First-principles data

Q: What does r2SCAN give for antiperovskite Sc3AlC (space group Pm-3m)?
A: The compression modulus is 106 GPa.

Q: What does r2SCAN give for orthorhombic SmIrSb(100) surface (space group Pnma, orthorhombic)?
A: The vacuum work function is 2.44 eV.

Task: estimate the r2SCAN result for perovskite YGaO₃ (space group Pnma, orthorhombic).
Answer: r2SCAN electronic dielectric constant 4.20

Q: What does r2SCANh give for AgScSe2 (space group P3m1)?
A: The E_form is -1.32 eV per atom.

Task: estimate the HSE06 with spin-orbit coupling where it matters, at 300 K result for rhombohedral RbKSn₂O₃ (space group R3̄m, rhombohedral).
Answer: hole density-of-states effective mass (HSE06) 0.24 m_0

Task: estimate the Boltzmann equation in the hybrid HSE06 result for CuBe2GaS4 (space group I-4) (temperature: 300).
Answer: direction-averaged lattice thermal conductivity κ_lat at 300 K from the HSE06 phonon BTE 15.44 W/m·K, lowest directional lattice thermal conductivity at 300 K from the Boltzmann transport equation with HSE06 15.12 W/m·K, κph anisotropy ratio (max/min, 300 K, HSE06-BTE) 1.03, mode-averaged relative phonon linewidth ⟨Γ/ω⟩ (HSE06 + BTE, 300 K) 0.93 % and fractional contribution of the wave-like channel to κph at T = 300 K (BTE, HSE06 force constants) 0.61 %

Task: estimate the r2SCAN result for monoclinic Cu₂ZnSiTeSe₃(001) surface (space group Cm, monoclinic) (remark: may be polar).
Answer: surface energy γ 0.87 J m⁻²

Task: estimate the r2SCAN+rVV10 result for tetragonal Cu₂GaAlSe₄ (space group I4̄, tetragonal).
Answer: E_form -0.65 eV per atom

Task: estimate the r2SCAN result for Cu6TaNbS8 (space group P-4m2).
Answer: rigidity modulus 27 GPa and elastic modulus 67 GPa

Q: What does r2SCAN give for lacunar spinel AlMo₄S₈ (space group F4̄3m, cubic) (remark: the magnetic order is undecided)?
A: The largest atom-resolved magnetic moment is 0.18 μ_B, the magnetisation μ0M is 0.05 T and the min(E_non-FM) − EFM is 1 meV per magnetic atom.

Q: What does PBEsol give for L21 TbCu₂In(110) surface?
A: The vacuum work function is 3.58 eV.

Q: What does phonons at Γ and the response to a field (r2SCAN) give for tetragonal CuZn₂GaTe₄ (space group I4̄2m, tetragonal)?
A: The DC dielectric constant specified in the AMSET settings is 11.7 and the effective polar-optical-phonon (POP) energy is 24 meV.

Q: What does r2SCAN give for ZrMo2B2 (space group P4/mbm)?
A: The E_form is -0.44 eV per atom.

Q: What does r2SCAN+rVV10 give for GaSn2Sb (space group I-42d)?
A: The compression modulus is 47 GPa.

Q: What does HSE06 give for cubic Na₃LaO₃ (space group Pm3̄m, cubic)?
A: The net magnetization is 0.00 μB per atom.

Task: estimate the r2SCAN+D4 result for rhombohedral Bi₂SeS₂ (space group R3̄m, rhombohedral).
Answer: compression modulus 32 GPa